## MgZrSe2 in P63/mmc, No. 194
DFT-HSE06 results
calculated smallest valence-to-conduction band separation at the same k-point: 1.28 eV
bandgap calculated with spin–orbit coupling (SOC): 0.63 eV
mass density: 5.67 g/cc
energy relative to the most stable decomposition products: 86 meV per atom

## zinc-blende Ge0.5Si0.5 in F-43m, No. 216
HSE06+D3 results
calculated smallest valence-to-conduction band separation at the same k-point: 2.86 eV
bandgap calculated with spin–orbit coupling (SOC): 0.99 eV
mass density: 4.03 g/cc
energy relative to the most stable decomposition products: 16 meV per atom
experiment: Ge0.5Si0.5 (alloy, amorphous): optical gap 1.43 eV (film, hydrogenated a-Si,Ge:H, about 50 at.% Ge, magnetron sputtered, Tauc plot)

## TcGa2Sn in P42/mnm, No. 136
DFT-HSE06 results
calculated smallest valence-to-conduction band separation at the same k-point: 0.96 eV

## Cu2In2Te3S in C2, No. 5
DFT-HSE06 results
calculated smallest valence-to-conduction band separation at the same k-point: 0.99 eV